Li3CeBiAs [C2/m]
functional: DFT (PBEsol)
mass per unit volume: 6.079 g/cm3
mean nearest-neighbour (NN) spacing: 2.712 Å
lattice parameter a: 16.10 Å
lattice parameter b: 4.416 Å
unit cell dimension c: 7.739 Å
lattice angle β of the conventional cell: 118.0 deg

PdFePt<sub>5</sub> [Cm]
functional: EAM (force field)
remark: doubtful: the cell and its end members may not have kept one structure
ΔH<sub>mix</sub> relative to PdPt<sub>6</sub> (C2/m) and PdFe<sub>6</sub> (C2/m): -135.5 meV per atom

Mo2Sb3 [C2/m]
functional: DFT (LDA)
electronic DOS in a window of about ±0.2 eV centered on the Fermi energy: 0.438 states/eV per atom

Mg<sub>2</sub>AgF<sub>5</sub> [Cmcm], substitutional O impurity at the F site (O<sub>F</sub>) (site 3 of 3), substitution level 1/30
functional: r2SCAN+rVV10
remark: doubtful: it includes the strain energy of another functional's geometry
substitution energy E<sub>sub</sub>: 3.08 eV

Mg2Zn2S3Se [Pm]
functional: DD-r2SCANH
theoretical largest eigenvalue gap in the neighborhood of the Fermi level: 4.115 eV
theoretical HOMO-LUMO gap: 4.115 eV

Sn<sub>2</sub>Si<sub>7</sub>C [R3m], neutral Sn vacancy (V<sub>Sn</sub>) (next to 3 C and 1 Si), 40-atom supercell, elemental reference states
functional: mBEEF
remark: doubtful: it includes the strain energy of another functional's geometry
ΔE<sub>f</sub>: 3.95 eV

In<sub>5</sub>PAs<sub>4</sub> [I4/mmm], (1 0 0) face, film thickness 6.0 Å
functional: hybrid DFT (HSE06)
work function Φ: 4.69 eV

Pb<sub>8</sub>Se<sub>3</sub>Te<sub>5</sub> [P2/m], neutral Se self-interstitial (Se<sub>i</sub>), calculated in a cell of 32 atoms
functional: rev-vdW-DF2
theoretical largest eigenvalue gap in the neighborhood of the Fermi level: 0.364 eV
theoretical HOMO-LUMO gap: 0.364 eV

FeB-type titanium monoboride, (1 1 0) face, film thickness 8.1 Å
functional: r2SCAN+rVV10
work function Φ: 3.93 eV

vanadium(V) oxide (V<sub>2</sub>O<sub>5</sub>) [C2/m], two-dimensional crystal, layer number N = 1
functional: DFT (r2SCAN)
remark: doubtful: it includes the strain energy of another functional's geometry
ΔH<sub>f</sub>: -2.42 eV/atom

Hg2SSe [I-42d], (110) surface, 12.7 Å film
functional: DFT (PBEsol)
CBM depth below vacuum: 5.04 eV

Zr<sub>4</sub>NiGe [I422]
functional: HSEsol
theoretical bandgap: 0.00 eV